Simulation summary

[r2SCAN] SiSe2 in P42/nmc, temperature: 300, carriers: holes, doping: 19: p-type power factor anisotropy at room temperature (AMSET, best-axis peak over worst-axis value at the same doping) = 461.1, maximum p-type thermoelectric figure of merit at room temperature (assumed κ_L) = 0.79, DP constant for holes = 3.2 eV, high-frequency dielectric constant ε_∞ used in the AMSET calculation = 6.0
[r2SCAN] GeS₂ in P4₂/nmc, temperature: 300, carriers: holes, doping: 19: p-type power factor anisotropy at room temperature (AMSET, best-axis peak over worst-axis value at the same doping) = 105.9, maximum p-type thermoelectric figure of merit at room temperature (assumed κ_L) = 0.83, DP constant for holes = 2.9 eV, high-frequency dielectric constant ε_∞ used in the AMSET calculation = 5.6
[r2SCAN] InCd₂LiSe₄ in Cm, temperature: 300, carriers: holes, doping: 19: p-type power factor anisotropy at room temperature (AMSET, best-axis peak over worst-axis value at the same doping) = 1.8, maximum p-type thermoelectric figure of merit at room temperature (assumed κ_L) = 0.27, DP constant for holes = 1.5 eV, high-frequency dielectric constant ε_∞ used in the AMSET calculation = 5.8, static relative permittivity supplied to AMSET = 9.5
[r2SCAN] ilmenite-type NbLiO₃, temperature: 300, carriers: holes, doping: 19: p-type power factor anisotropy at room temperature (AMSET, best-axis peak over worst-axis value at the same doping) = 2.4, maximum p-type thermoelectric figure of merit at room temperature (assumed κ_L) = 0.94, DP constant for holes = 1.7 eV, high-frequency dielectric constant ε_∞ used in the AMSET calculation = 4.2, static relative permittivity supplied to AMSET = 21.6, effective POP energy = 72 meV
[r2SCAN] GaZnAgS₃ in C222, temperature: 300, carriers: holes, doping: 19: p-type power factor anisotropy at room temperature (AMSET, best-axis peak over worst-axis value at the same doping) = 1.3, maximum p-type thermoelectric figure of merit at room temperature (assumed κ_L) = 0.16, DP constant for holes = 2.0 eV, high-frequency dielectric constant ε_∞ used in the AMSET calculation = 6.1, static relative permittivity supplied to AMSET = 9.1, effective POP energy = 39 meV